Compound	Space group	Case	Theory	Remark	Result
β-Si3N4(0001) with 6.0 NH2 and 6.0 NH per nm²	-	reaction N-H* + ZrCl4 → N-ZrCl3* + HCl (first ligand exchange), 1.50 nm² cell	HSE06-D3(BJ)//r2SCAN+rVV10	r2SCAN+rVV10 missed its lab check on barriers; a higher saddle may lie on the way; other bonds change too; the path ends above the lowest product, and the step's own rise may be far lower	energetic span of the reaction path, desorption included (largest rise from any state to a later one) 1.39 eV
bare W(110)	-	C atom (in C6H14N; bonded to 3 H and C; one of 4 alike) of the adsorbed product of the step SiH3(NiPr2) → SiH3* + NiPr2*, coverage 0.88 per nm²	RPBE ΔSCF on r2SCAN+rVV10 geometries	its lab check passed, but had no case like this; the product may have lower forms	C 1s binding energy (referenced to the Fermi level, calibrated to one measured line) 284.55 eV
amorphous In-Ga oxide (In:Ga = 1:5)	-	Ga atom (bonded to 4 O; 3.45 Å from the defect) at an O vacancy holding one H (charge -1; as H on metal; the missing O was bonded to 3 Ga; nearest metals Ga at 1.8 Å, Ga at 1.8 Å, Ga at 2.6 Å, Ga at 3.4 Å and Ga at 3.5 Å)	HSE06 on r2SCAN geometries	such values missed their lab check; a learned potential made the glass; metals trap two of the electrons, and in HSE06 such forms are almost never as stable as charge +1; includes a lasting rearrangement of the glass	NQCC C_Q for Ga-71 29.7 MHz
monoclinic ZrO2	P21/c	C on O's site next to Nb on Zr's site, charge -2, spin 1/2, on the O site with 4 Zr at a mean 2.21 Å, about C1 symmetry, nucleus: Zr with 6 O at 2.08 to 2.30 Å and 1 C at 2.15 Å, 3.3 Å from the atom with the most spin	r2SCAN on HSE06 geometries	hardly checked against measurements for such a metal; the isotropic part is numerically unsure by about 3 MHz; the isotropic part lacks core polarization; in a test radical the isotropic part was over 25% off the all-electron value	⁹¹Zr isotropic hyperfine coupling constant 5.47 MHz